Calculated properties

Within r2SCAN+U, Zn3Fe8GaO16 [Pm] is found to have a band-gap shift per unit pressure of -12.3 meV/GPa, a calculated band gap volume deformation potential of 2.28 eV, a volume dependence of the magnetic moment, ∂ln m/∂ln V of 0.05 and an inverse volume compressibility of 185 GPa.
Within r2SCAN+U, Cu2NiO4 [C2/c] is found to have a band-gap shift per unit pressure of -0.1 meV/GPa, a calculated band gap volume deformation potential of 0.01 eV, a calculated volume deformation potential of the minimum direct band gap of 0.06 eV, a volume dependence of the magnetic moment, ∂ln m/∂ln V of 0.08 and an inverse volume compressibility of 146 GPa.
GaSe2 [P-1, no. 2] was studied in r2SCAN+rVV10, where its band-gap shift per unit pressure equals -35.5 meV/GPa, its calculated band gap volume deformation potential equals 0.86 eV and its inverse volume compressibility equals 24.3 GPa.
Within r2SCAN+rVV10, K2NaAlAs2 [Ibam, no. 72] is found to have a band-gap shift per unit pressure of 189 meV/GPa, a calculated band gap volume deformation potential of -5.05 eV, a calculated volume deformation potential of the minimum direct band gap of -4.89 eV and an inverse volume compressibility of 26.7 GPa.
Within r2SCAN+rVV10, C8H10FeO4 [P-1, no. 2] is found to have a band-gap shift per unit pressure of -11.1 meV/GPa, a calculated band gap volume deformation potential of 0.17 eV, a calculated volume deformation potential of the minimum direct band gap of 0.17 eV, a volume dependence of the magnetic moment, ∂ln m/∂ln V of 0.03 and an inverse volume compressibility of 15.4 GPa.
AgAlSiSe4 [I-4, no. 82] was studied in r2SCAN+rVV10, where its band-gap shift per unit pressure equals 92.2 meV/GPa, its calculated band gap volume deformation potential equals -3.81 eV and its inverse volume compressibility equals 41.3 GPa.
K2BeTe2 [Ibam, no. 72] was studied in r2SCAN+rVV10, where its band-gap shift per unit pressure equals 21.0 meV/GPa, its calculated band gap volume deformation potential equals -0.47 eV, its calculated volume deformation potential of the minimum direct band gap equals -0.43 eV and its inverse volume compressibility equals 22.3 GPa.
Within r2SCAN+rVV10, Rb2SnIBr5 [I4mm, no. 107] is found to have a band-gap shift per unit pressure of -158 meV/GPa, a calculated band gap volume deformation potential of 2.52 eV, a calculated volume deformation potential of the minimum direct band gap of 2.52 eV and an inverse volume compressibility of 15.9 GPa.
Cs2PbO3 [Cmcm] was studied in DFT-r2SCAN, where its band-gap shift per unit pressure equals 66.5 meV/GPa, its calculated band gap volume deformation potential equals -2.78 eV, its calculated volume deformation potential of the minimum direct band gap equals -2.92 eV and its inverse volume compressibility equals 41.8 GPa.
Within r2SCAN+rVV10, K2YBiTe4 [P2/m, no. 10] is found to have a band-gap shift per unit pressure of 43.1 meV/GPa, a calculated band gap volume deformation potential of -1.33 eV, a calculated volume deformation potential of the minimum direct band gap of -1.82 eV and an inverse volume compressibility of 30.7 GPa.
Within r2SCAN+rVV10, AgGeO3 [Pmma, no. 51] is found to have a band-gap shift per unit pressure of -37.4 meV/GPa, a calculated band gap volume deformation potential of 1.11 eV, a calculated volume deformation potential of the minimum direct band gap of 0.59 eV, a volume dependence of the magnetic moment, ∂ln m/∂ln V of 0.64 and an inverse volume compressibility of 29.7 GPa.
Zn3GaRhO6 [R3m, no. 160] was studied in DFT-r2SCAN, where its band-gap shift per unit pressure equals 16.8 meV/GPa, its calculated band gap volume deformation potential equals -3.09 eV, its calculated volume deformation potential of the minimum direct band gap equals -2.95 eV and its inverse volume compressibility equals 184 GPa.